Calculated properties

With r²SCAN, we obtain for a Zn atom (bonded to 4 O; 3.84 Å from the defect) at interstitial H (charge -1; as H on metal; nearest metals Zn at 1.7 Å, In at 2.0 Å, Zn at 2.1 Å, Ga at 2.7 Å and Ga at 3.4 Å) in a-InGaZnO₄ cooled at a rate of 270 × 10¹² K/s (remark: not checked against measurements; a learned potential made the glass; usually not the lowest form at this charge; without the cell's charged background, about 0.2 eV higher per unit of positive charge; with the core hole its sign may differ) an initial-state chemical shift of the Zn 1s binding energy from its mean in the defect-free film of 0.06 eV and an initial-state chemical shift of the Zn 1s XPS binding energy from the same atom's defect-free value of -0.03 eV.
With r²SCAN, we obtain for a Zn atom (bonded to 5 O; 3.64 Å from the defect) at an O vacancy holding one H (charge +1; as H on metal; the missing O was bonded to 4 In; nearest metals In at 2.1 Å, In at 2.3 Å, In at 2.3 Å, In at 2.5 Å and Ga at 3.5 Å) in amorphous mixed oxide of indium, gallium and zinc in the atomic proportions 3:1:2 (remark: not checked against measurements; a learned potential made the glass; without the cell's charged background, about 0.2 eV higher per unit of positive charge; with the core hole its sign may differ) an initial-state chemical shift of the Zn 1s binding energy from its mean in the defect-free film of -0.14 eV and an initial-state chemical shift of the Zn 1s XPS binding energy from the same atom's defect-free value of 0.02 eV.
With r²SCAN, we obtain for a Zn atom (bonded to 4 O; 3.58 Å from the defect) at an O vacancy holding one H (charge -1; as H on metal; the missing O was bonded to 2 Ga and 1 Zn; nearest metals Zn at 1.6 Å, Ga at 1.8 Å, Zn at 3.0 Å, Ga at 3.2 Å and Zn at 3.3 Å) in a-Ga-Zn-O (cation ratio Ga:Zn = 1:2) (remark: not checked against measurements; a learned potential made the glass; metals trap two of the electrons, and in HSE06 such forms are almost never as stable as charge +1; without the cell's charged background, about 0.2 eV higher per unit of positive charge; with the core hole its sign may differ) an initial-state chemical shift of the Zn 1s binding energy from its mean in the defect-free film of 0.40 eV and an initial-state chemical shift of the Zn 1s XPS binding energy from the same atom's defect-free value of 0.03 eV.
Calculations on a Zn atom (bonded to 4 O; 3.20 Å from the defect) at an O vacancy (charge +2; the missing O was bonded to 3 In and 1 Zn; nearest metals Zn at 2.1 Å, In at 2.5 Å, In at 2.8 Å, In at 2.9 Å and Zn at 3.2 Å) in amorphous In-Ga-Zn oxide (In:Ga:Zn = 5:1:3) with r²SCAN (remark: not checked against measurements; a learned potential made the glass; includes a lasting rearrangement of the glass; without the cell's charged background, about 0.2 eV higher per unit of positive charge; with the core hole its sign may differ) yield an initial-state chemical shift of the Zn 1s binding energy from its mean in the defect-free film of -0.14 eV and an initial-state chemical shift of the Zn 1s XPS binding energy from the same atom's defect-free value of -0.01 eV.
Calculations on a Zn atom (bonded to 6 O; to 5 O without the defect; 2.45 Å from the defect) at interstitial H (charge -1; as a hydroxyl; nearest metals Zn at 2.5 Å, In at 2.6 Å, In at 2.6 Å, Ga at 2.7 Å and Zn at 2.9 Å) in amorphous In-Ga-Zn oxide (In:Ga:Zn = 5:1:6) with r²SCAN (remark: not checked against measurements; a learned potential made the glass; it may ionize in a larger cell; metals trap two of the electrons, and in HSE06 such forms are almost never as stable as charge +1; without the cell's charged background, about 0.2 eV higher per unit of positive charge; with the core hole its sign may differ) yield an initial-state chemical shift of the Zn 1s binding energy from its mean in the defect-free film of -0.43 eV and an initial-state chemical shift of the Zn 1s XPS binding energy from the same atom's defect-free value of -0.42 eV.
Calculations on a Zn atom (neighbours O at 1.98, 1.99 and 2.01 Å; H at 1.61 Å; nearest metal In at 2.77 Å; 1.61 Å from the defect) at interstitial H (charge -1; as H on metal; nearest metals Zn at 1.6 Å, In at 1.8 Å, In at 3.0 Å, Ga at 3.2 Å and In at 3.2 Å) in amorphous mixed oxide of indium, gallium and zinc in the atomic proportions 4:1:1 with r²SCAN (remark: not checked against measurements; a learned potential made the glass; usually not the lowest form at this charge; without the cell's charged background, about 0.2 eV higher per unit of positive charge; with the core hole its sign may differ) yield an initial-state chemical shift of the Zn 1s binding energy from its mean in the defect-free film of 0.23 eV and an initial-state chemical shift of the Zn 1s XPS binding energy from the same atom's defect-free value of -0.29 eV.
With r²SCAN, we obtain for a Zn atom (bonded to 4 O; 3.84 Å from the defect) at interstitial H (charge -1; as a hydroxyl; nearest metals Ga at 2.4 Å, Zn at 2.6 Å, In at 3.0 Å, Ga at 3.1 Å and Zn at 3.3 Å) in amorphous mixed oxide of indium, gallium and zinc in the atomic proportions 1:3:2 (remark: not checked against measurements; a learned potential made the glass; metals trap two of the electrons, and in HSE06 such forms are almost never as stable as charge +1; includes a lasting rearrangement of the glass; without the cell's charged background, about 0.2 eV higher per unit of positive charge; with the core hole its sign may differ) an initial-state chemical shift of the Zn 1s binding energy from its mean in the defect-free film of -0.17 eV and an initial-state chemical shift of the Zn 1s XPS binding energy from the same atom's defect-free value of 0.16 eV.
Calculations on a Zn atom (bonded to 4 O; 3.14 Å from the defect) at an O vacancy (charge +2; the missing O was bonded to 2 Ga and 2 Zn; nearest metals Zn at 2.4 Å, Ga at 2.4 Å, Zn at 2.5 Å, Ga at 3.0 Å and Zn at 3.1 Å) in amorphous mixed oxide of indium, gallium and zinc in the atomic proportions 1:3:6 with r²SCAN (remark: not checked against measurements; a learned potential made the glass; without the cell's charged background, about 0.2 eV higher per unit of positive charge; with the core hole its sign may differ) yield an initial-state chemical shift of the Zn 1s binding energy from its mean in the defect-free film of 0.22 eV and an initial-state chemical shift of the Zn 1s XPS binding energy from the same atom's defect-free value of 0.25 eV.
Calculations on a Zn atom (bonded to 4 O; 3.59 Å from the defect) at interstitial H (charge -1; as a hydroxyl; nearest metals In at 2.3 Å, Zn at 2.5 Å, In at 2.6 Å, Zn at 2.8 Å and In at 2.9 Å) in amorphous mixed oxide of indium, gallium and zinc in the atomic proportions 4:2:3 with r²SCAN (remark: not checked against measurements; a learned potential made the glass; metals trap two of the electrons, and in HSE06 such forms are almost never as stable as charge +1; includes a lasting rearrangement of the glass; without the cell's charged background, about 0.2 eV higher per unit of positive charge; with the core hole its sign may differ) yield an initial-state chemical shift of the Zn 1s binding energy from its mean in the defect-free film of -0.32 eV and an initial-state chemical shift of the Zn 1s XPS binding energy from the same atom's defect-free value of -0.04 eV.
With r²SCAN, we obtain for a Zn atom (bonded to 4 O; 2.91 Å from the defect) at an O vacancy (charge 0; the missing O was bonded to 1 In, 1 Ga and 2 Zn; nearest metals Zn at 1.8 Å, Ga at 2.1 Å, In at 2.5 Å, Zn at 2.6 Å and Zn at 2.9 Å) in amorphous In-Ga-Zn oxide (In:Ga:Zn = 1:1:2) (remark: not checked against measurements; a learned potential made the glass; with the core hole its sign may differ) an initial-state chemical shift of the Zn 1s binding energy from its mean in the defect-free film of -0.21 eV and an initial-state chemical shift of the Zn 1s XPS binding energy from the same atom's defect-free value of -0.06 eV.
With r²SCAN, we obtain for a Zn atom (bonded to 4 O; 3.85 Å from the defect) at interstitial H (charge -1; as a hydroxyl; nearest metals Zn at 2.3 Å, Zn at 2.3 Å, Zn at 2.4 Å, Zn at 2.5 Å and Zn at 2.7 Å) in a-In-Zn-O (cation ratio In:Zn = 1:3) (remark: not checked against measurements; a learned potential made the glass; it may ionize in a larger cell; metals trap two of the electrons, and in HSE06 such forms are almost never as stable as charge +1; includes a lasting rearrangement of the glass; without the cell's charged background, about 0.2 eV higher per unit of positive charge; with the core hole its sign may differ) an initial-state chemical shift of the Zn 1s binding energy from its mean in the defect-free film of -0.33 eV and an initial-state chemical shift of the Zn 1s XPS binding energy from the same atom's defect-free value of 0.16 eV.
With r²SCAN, we obtain for a Zn atom (bonded to 5 O; to 4 O without the defect; 3.40 Å from the defect) at an O vacancy (charge +2; the missing O was bonded to 2 In and 1 Zn; nearest metals In at 2.2 Å, Zn at 2.4 Å, In at 2.4 Å, In at 3.1 Å and Zn at 3.2 Å) in amorphous mixed oxide of indium, gallium and zinc in the atomic proportions 2:1:1 (remark: not checked against measurements; a learned potential made the glass; without the cell's charged background, about 0.2 eV higher per unit of positive charge; with the core hole its sign may differ) an initial-state chemical shift of the Zn 1s binding energy from its mean in the defect-free film of 0.40 eV and an initial-state chemical shift of the Zn 1s XPS binding energy from the same atom's defect-free value of 0.04 eV.
Calculations on a Zn atom (bonded to 5 O; to 4 O without the defect; 3.02 Å from the defect) at an O vacancy (charge 0; the missing O was bonded to 4 Zn; nearest metals Zn at 1.7 Å, Zn at 1.9 Å, Zn at 1.9 Å, Zn at 3.0 Å and In at 3.4 Å) in amorphous mixed oxide of indium, gallium and zinc in the atomic proportions 1:1:4 with r²SCAN (remark: not checked against measurements; a learned potential made the glass; with the core hole its sign may differ) yield an initial-state chemical shift of the Zn 1s binding energy from its mean in the defect-free film of 0.28 eV and an initial-state chemical shift of the Zn 1s XPS binding energy from the same atom's defect-free value of 0.02 eV.
Calculations on a Zn atom (bonded to 4 O; 2.79 Å from the defect) at interstitial H (charge -1; as a hydroxyl; nearest metals In at 2.6 Å, In at 2.6 Å, Zn at 2.7 Å, Zn at 2.8 Å and Zn at 3.0 Å) in amorphous In-Ga-Zn oxide (In:Ga:Zn = 2:1:2) with r²SCAN (remark: not checked against measurements; a learned potential made the glass; it may ionize in a larger cell; metals trap two of the electrons, and in HSE06 such forms are almost never as stable as charge +1; includes a lasting rearrangement of the glass; without the cell's charged background, about 0.2 eV higher per unit of positive charge; with the core hole its sign may differ) yield an initial-state chemical shift of the Zn 1s binding energy from its mean in the defect-free film of 0.46 eV and an initial-state chemical shift of the Zn 1s XPS binding energy from the same atom's defect-free value of 0.35 eV.
With r²SCAN, we obtain for a Zn atom (bonded to 4 O; 3.92 Å from the defect) at interstitial H (charge -1; as H on metal; nearest metals Zn at 1.7 Å, Zn at 1.8 Å, In at 2.8 Å, Zn at 2.9 Å and Zn at 3.1 Å) in a-In-Zn-O (cation ratio In:Zn = 1:1) (remark: not checked against measurements; a learned potential made the glass; usually not the lowest form at this charge; without the cell's charged background, about 0.2 eV higher per unit of positive charge; with the core hole its sign may differ) an initial-state chemical shift of the Zn 1s binding energy from its mean in the defect-free film of 0.43 eV and an initial-state chemical shift of the Zn 1s XPS binding energy from the same atom's defect-free value of -0.11 eV.
Calculations on a Zn atom (neighbours O at 1.90, 1.96 and 2.03 Å; H at 1.66 Å; nearest metal Zn at 2.71 Å; 1.66 Å from the defect) at interstitial H (charge -1; as H on metal; nearest metals Zn at 1.7 Å, Zn at 1.9 Å, In at 2.5 Å, Zn at 2.6 Å and Zn at 2.7 Å) in amorphous In-Zn oxide (In:Zn = 1:5) with r²SCAN (remark: not checked against measurements; a learned potential made the glass; usually not the lowest form at this charge; without the cell's charged background, about 0.2 eV higher per unit of positive charge; with the core hole its sign may differ) yield an initial-state chemical shift of the Zn 1s binding energy from its mean in the defect-free film of 0.09 eV and an initial-state chemical shift of the Zn 1s XPS binding energy from the same atom's defect-free value of 0.29 eV.